When N incorporated on the O sublattice (N_O) in alpha-gallium(III) oxide (q = -1) is calculated with r²SCAN, the N displacement from the ideal lattice site is 0.05 Å.

When N incorporated on the O sublattice (N_O) in monoclinic zirconium dioxide (P2_1/c) (threefold-coordinated O site, -1 charge state) is calculated with r²SCAN, the N displacement from the ideal lattice site is 0.04 Å.

We ran r²SCAN on N on Si's site in diamond cubic Si (Fd-3m) (charge +1) and found that its N displacement from the ideal lattice site is 0.00 Å.

We ran r²SCAN on N on Ge's site in diamond-cubic Ge (Fd-3m) (charge -1) and found that its N displacement from the ideal lattice site is 0.00 Å.